DFT results

Task: estimate the scalar-relativistic Hartree-Fock result for an isolated pair of neutral F and Mg atoms (lowest electronic state found, head-on collision, by centre-of-mass energy) (remark: not checked against measurements).
Answer: minimum interatomic separation R_min in a collision at 1000 eV 0.3156 Å and minimum interatomic separation R_min in a collision at 3000 eV 0.184 Å

Task: estimate the scalar-relativistic r2SCAN result for the Ta + W system (two neutral atoms in free space) (lowest-lying state found, central collision (b = 0), energy in the centre-of-mass frame) (remark: not checked against measurements; lacks spin-orbit coupling, which matters here).
Answer: minimum interatomic separation R_min in a collision at 1 eV 1.718 Å, minimum interatomic separation R_min in a collision at 3 eV 1.667 Å, minimum interatomic separation R_min in a collision at 10 eV 1.552 Å, minimum interatomic separation R_min in a collision at 30 eV 1.395 Å and minimum interatomic separation R_min in a collision at 100 eV 1.181 Å

Task: estimate the scalar-relativistic r2SCAN result for an isolated pair of neutral Re and Pt atoms (lowest electronic state found, head-on collision, by centre-of-mass energy) (remark: not checked against measurements).
Answer: minimum interatomic separation R_min in a collision at 1000 eV 0.772 Å and minimum interatomic separation R_min in a collision at 3000 eV 0.586 Å

Q: What does scalar-relativistic PBE0 give for the O + Nb system (two neutral atoms in free space) (lowest-lying state found, central collision (b = 0), energy in the centre-of-mass frame) (remark: not checked against measurements)?
A: The minimum interatomic separation R_min in a collision at 1000 eV is 0.4347 Å and the minimum interatomic separation R_min in a collision at 3000 eV is 0.2835 Å.

Task: estimate the scalar-relativistic LDA result for the W + Bi system (two neutral atoms in free space) (lowest-lying state found, central collision (b = 0), energy in the centre-of-mass frame) (remark: not checked against measurements).
Answer: minimum interatomic separation R_min in a collision at 300 eV 1.037 Å, minimum interatomic separation R_min in a collision at 1000 eV 0.788 Å and minimum interatomic separation R_min in a collision at 3000 eV 0.594 Å

Task: estimate the scalar-relativistic CCSD(T) result for the N + Na system (two neutral atoms in free space) (lowest-lying state found, central collision (b = 0), energy in the centre-of-mass frame) (remark: not checked against measurements).
Answer: minimum interatomic separation R_min in a collision at 1 eV 1.633 Å, minimum interatomic separation R_min in a collision at 3 eV 1.483 Å, minimum interatomic separation R_min in a collision at 10 eV 1.194 Å, minimum interatomic separation R_min in a collision at 30 eV 0.897 Å, minimum interatomic separation R_min in a collision at 100 eV 0.640 Å and minimum interatomic separation R_min in a collision at 300 eV 0.4519 Å

Q: What does scalar-relativistic Hartree-Fock give for the Rh + Ta system (two neutral atoms in free space) (lowest-lying state found, central collision (b = 0), energy in the centre-of-mass frame) (remark: not checked against measurements)?
A: The minimum interatomic separation R_min in a collision at 300 eV is 0.943 Å, the minimum interatomic separation R_min in a collision at 1000 eV is 0.717 Å and the minimum interatomic separation R_min in a collision at 3000 eV is 0.529 Å.

Task: estimate the scalar-relativistic ωB97M-V result for the Rh + Pt system (two neutral atoms in free space) (lowest-lying state found, central collision (b = 0), energy in the centre-of-mass frame) (remark: not checked against measurements).
Answer: minimum interatomic separation R_min in a collision at 300 eV 0.966 Å, minimum interatomic separation R_min in a collision at 1000 eV 0.737 Å and minimum interatomic separation R_min in a collision at 3000 eV 0.541 Å

Q: What does scalar-relativistic ωB97M-V give for the S + Se system (two neutral atoms in free space) (lowest-lying state found, central collision (b = 0), energy in the centre-of-mass frame) (remark: not checked against measurements)?
A: The minimum interatomic separation R_min in a collision at 1000 eV is 0.514 Å and the minimum interatomic separation R_min in a collision at 3000 eV is 0.3392 Å.

Task: estimate the scalar-relativistic MP2 result for the Cl + Ge system (two neutral atoms in free space) (lowest-lying state found, central collision (b = 0), energy in the centre-of-mass frame) (remark: not checked against measurements).
Answer: minimum interatomic separation R_min in a collision at 1000 eV 0.512 Å

Task: estimate the scalar-relativistic ωB97M-V result for the Zn + Ag system (two neutral atoms in free space) (lowest-lying state found, central collision (b = 0), energy in the centre-of-mass frame) (remark: not checked against measurements).
Answer: minimum interatomic separation R_min in a collision at 1000 eV 0.619 Å and minimum interatomic separation R_min in a collision at 3000 eV 0.4484 Å

Task: estimate the scalar-relativistic r2SCAN result for an isolated pair of neutral Mn and Ag atoms (lowest electronic state found, head-on collision, by centre-of-mass energy) (remark: not checked against measurements).
Answer: minimum interatomic separation R_min in a collision at 1 eV 1.922 Å, minimum interatomic separation R_min in a collision at 3 eV 1.797 Å, minimum interatomic separation R_min in a collision at 10 eV 1.584 Å, minimum interatomic separation R_min in a collision at 30 eV 1.339 Å, minimum interatomic separation R_min in a collision at 100 eV 1.055 Å and minimum interatomic separation R_min in a collision at 300 eV 0.819 Å

Task: estimate the scalar-relativistic PBE0 result for the Co + Co system (two neutral atoms in free space) (lowest-lying state found, central collision (b = 0), energy in the centre-of-mass frame) (remark: not checked against measurements).
Answer: minimum interatomic separation R_min in a collision at 1 eV 1.697 Å, minimum interatomic separation R_min in a collision at 3 eV 1.555 Å, minimum interatomic separation R_min in a collision at 10 eV 1.353 Å, minimum interatomic separation R_min in a collision at 30 eV 1.144 Å, minimum interatomic separation R_min in a collision at 100 eV 0.916 Å and minimum interatomic separation R_min in a collision at 300 eV 0.712 Å

Q: What does scalar-relativistic LDA give for an isolated pair of neutral As and Cd atoms (lowest electronic state found, head-on collision, by centre-of-mass energy) (remark: not checked against measurements)?
A: The minimum interatomic separation R_min in a collision at 1 eV is 1.983 Å, the minimum interatomic separation R_min in a collision at 3 eV is 1.841 Å, the minimum interatomic separation R_min in a collision at 10 eV is 1.620 Å, the minimum interatomic separation R_min in a collision at 30 eV is 1.382 Å, the minimum interatomic separation R_min in a collision at 100 eV is 1.119 Å and the minimum interatomic separation R_min in a collision at 300 eV is 0.890 Å.

Task: estimate the scalar-relativistic MP2 result for the Be + V system (two neutral atoms in free space) (lowest-lying state found, central collision (b = 0), energy in the centre-of-mass frame) (remark: not checked against measurements; less sure, as one determinant describes the pair poorly).
Answer: minimum interatomic separation R_min in a collision at 10 eV 1.157 Å

Q: What does scalar-relativistic ωB97M-V give for the Rb + In system (two neutral atoms in free space) (lowest-lying state found, central collision (b = 0), energy in the centre-of-mass frame) (remark: not checked against measurements)?
A: The minimum interatomic separation R_min in a collision at 1 eV is 2.494 Å, the minimum interatomic separation R_min in a collision at 3 eV is 2.212 Å, the minimum interatomic separation R_min in a collision at 10 eV is 1.852 Å, the minimum interatomic separation R_min in a collision at 30 eV is 1.526 Å, the minimum interatomic separation R_min in a collision at 100 eV is 1.192 Å and the minimum interatomic separation R_min in a collision at 300 eV is 0.929 Å.